Calculated properties

crystal; space group; case; method; remark; result
La2PdAu; Amm2; -; DFT (r2SCAN); -; "V_zz at the Au nucleus 15.3 ×10²¹ V/m²; asymmetry parameter η of the Au EFG tensor 0.07"
MgZn2(AsO4)2; P2_1/c; vanadium substitutional on Mg; r²SCAN with HSE06 band edges; further charges may be stable; "(+3/+2) charge transition level above the VBM 0.55 eV; (+3/+2) charge transition level below the CBM 4.34 eV; (+2/+1) charge transition level above the VBM 1.80 eV; (+2/+1) charge transition level below the CBM 3.09 eV; (+1/0) charge transition level above the VBM 3.68 eV; (+1/0) charge transition level below the CBM 1.21 eV"
potassium monophosphide; P2_12_12_1; -; r²SCAN+rVV10; -; "root-mean-square displacement of K along one axis at 0 K 0.067 Å; root-mean-square displacement of P along one axis at 0 K 0.057 Å"
BaPdAuAl2; P4/nmm; -; DFT (r2SCAN); -; "V_zz at the Au nucleus -1.13 ×10²¹ V/m²; asymmetry parameter η of the Au EFG tensor 0.00; absolute value of the nuclear quadrupole coupling constant of gold 14.9 MHz; position of the highest-frequency peak in the gold NQR spectrum 7.45 MHz"
copper magnesium tin selenide; I-42m; holes; HSE06 with spin–orbit coupling; -; (PF/τ)_max (300 K, abs(S) ≥ 100 μV/K) 8.0 ×10¹⁰ W/(m K² s)
Ca2MgAu6; P-3m1; -; DFT (r2SCAN); -; "V_zz at the Au nucleus -13.7 ×10²¹ V/m²; asymmetry parameter η of the Au EFG tensor 0.15; absolute value of the nuclear quadrupole coupling constant of gold 181 MHz; position of the highest-frequency peak in the gold NQR spectrum 90.9 MHz"
Cu3AsO4; I-42m; -; HSE06 with spin–orbit coupling; -; "undoped electrical conductivity over relaxation time at 300 K 0.0019 ×10¹⁸ per Ω m s; undoped electrical conductivity over relaxation time at 600 K 0.27 ×10¹⁸ per Ω m s; undoped electrical conductivity over relaxation time at 900 K 1.7 ×10¹⁸ per Ω m s"
PbBi4Te7; P-3m1; electrons; HSE06 with spin–orbit coupling; -; "maximum S²σ/τ at 300 K 3.8 ×10¹⁰ W/(m K² s); maximum S²σ/τ at 600 K 10 ×10¹⁰ W/(m K² s)"
La12MgCo6; Im-3; -; r²SCAN with spin–orbit coupling; -; "MCA constant 0.20 MJ/m³; E_MCA 0.11 meV per magnetic atom"
V6SnGe; Amm2; -; r²SCAN with spin–orbit coupling; -; "MCA constant 0.14 MJ/m³; E_MCA 0.017 meV per magnetic atom; magnetocrystalline anisotropy field μ₀H_A 1.8 T; magnetic hardness parameter 2.12; upper limit of the energy product 8 kJ/m³"
In2AlAs3; I-4m2; interstitial As; hybrid DFT (HSE06); -; "(+2/+1) charge transition level above the VBM 0.14 eV; (+2/+1) charge transition level below the CBM 0.98 eV; (+1/0) charge transition level above the VBM 0.48 eV; (+1/0) charge transition level below the CBM 0.64 eV"
Pt2Ga13; P-1; -; DFT (r2SCAN); -; "V_zz at the Pt nucleus -7.22 ×10²¹ V/m²; asymmetry parameter η of the Pt EFG tensor 0.65"
SrCa2MnCl8; P2/m; -; r²SCAN with spin–orbit coupling; -; "Mn orbital magnetic moment (spin quantization axis along [104]) 0.004 μ_B; Mn orbital moment for magnetization along [1 0 −0.23] 0.004 μ_B"
double perovskite lanthanum magnesium titanate; -; using the r²SCAN-relaxed structure; G0W0 from r²SCAN; -; calculated band-gap energy 5.22 eV
ZrFeP; P4/nmm; -; r²SCAN with spin–orbit coupling; -; "orbital moment per Fe atom (M ∥ c) 0.055 μ_B; zirconium orbital moment m_orb for S ∥ a -0.006 μ_B; iron orbital moment m_orb for S ∥ a 0.059 μ_B"
Zn3InGaO6; R3m; In antisite on the Zn site (InZn), 3a site at x = 0, y = 0, z = 0.52, growth conditions giving the lowest defect formation energy; r²SCAN with HSE06 band edges; further charges may be stable; E_form at the VBM (q = 0) 0.31 eV
PtCd; P4/mmm; -; DFT (r2SCAN); -; "V_zz at the Pt nucleus 16.5 ×10²¹ V/m²; asymmetry parameter η of the Pt EFG tensor 0.00"
Co4NiIr4; I4/mmm; -; r²SCAN with spin–orbit coupling; -; "orbital moment per Co atom (M ∥ c) 0.070 μ_B; cobalt orbital moment m_orb for S ∥ a 0.064 μ_B"
Fe2NbIn; P4/mmm; -; DFT (r2SCAN); -; T_CW 219 K
SnGeTe2; Pnma; -; r²SCAN with spin–orbit coupling; The undoped crystal's own electrons and holes change the coefficient by 10 μV/K or more up to 10¹⁸ per cm³ at 300 K, up to 10¹⁹ at 600 K and up to 10²⁰ at 900 K, and the second set's often at heavier doping and lower temperature too. Those values, of which some even have their sign reversed, hang on the gap, and on giving electrons and holes the same relaxation time. r2SCAN usually makes a gap too narrow. HSE06 gives these bands a gap of 0.47 eV; "undoped electrical conductivity over relaxation time at 300 K 0.024 ×10¹⁸ per Ω m s; undoped electrical conductivity over relaxation time at 600 K 0.70 ×10¹⁸ per Ω m s; undoped electrical conductivity over relaxation time at 900 K 2.7 ×10¹⁸ per Ω m s"
AcSF; P4/nmm; O substitutional on F (OF), under the most favorable growth conditions for the defect; r²SCAN with HSE06 band edges; -; defect formation enthalpy with the Fermi energy at midgap 0.15 eV
tetragonal double perovskite barium yttrium tantalate; -; Mg substitutional on Y (MgY); r²SCAN with HSE06 band edges; -; unpaired electron number in the q = 0 state 1
MgTi2Co3; P4/mmm; -; r²SCAN with spin–orbit coupling; -; titanium orbital moment m_orb for S ∥ a -0.012 μ_B
FeNi6Rh2; C2/m; -; r²SCAN with spin–orbit coupling; -; "MCA constant 0.27 MJ/m³; E_MCA 0.025 meV per magnetic atom; magnetocrystalline anisotropy field μ₀H_A 0.63 T; magnetic hardness parameter 0.55; upper limit of the energy product 223 kJ/m³"